Formula	Symmetry	Functional	Result
Ba5 Br5 Rh1	C2/m, #12	r2SCAN+rVV10	electron effective mass for density of states calculations 4.6 m₀; effective density of states in the conduction band at room temperature 2.5e+20 cm⁻³; E(next same-spin CB) − E(lowest CB) 0.00 eV; effective hole mass 0.99 m₀; hole DOS mass mdh 1.3 m₀; effective DOS Nv (T = 300 K) 3.5e+19 cm⁻³
Co5 Ni1 Te8	F-43m, #216	r2SCAN	free-carrier plasma frequency 2.21 eV; rms electron group velocity at EF 3.36 ×10⁵ m/s; figure of merit ρ0λ 36.8 ×10⁻¹⁶ Ω m²; current spin polarisation P 39 %
Au1 Ca2 N1 Pd1	P4/mmm, #123	r2SCAN	C11 134 GPa; C12 29.7 GPa; C13 52.0 GPa; C33 222 GPa; C44 31.0 GPa; C66 35.0 GPa
Au2 Ge1 La2 Sn1	P3m1, #156	r2SCAN	avg. Bader vol. (La) 22.6 Å3; avg. Bader vol. (Au) 27.6 Å3; avg. Bader vol. (Sn) 27.0 Å3; avg. Bader vol. (Ge) 24.2 Å3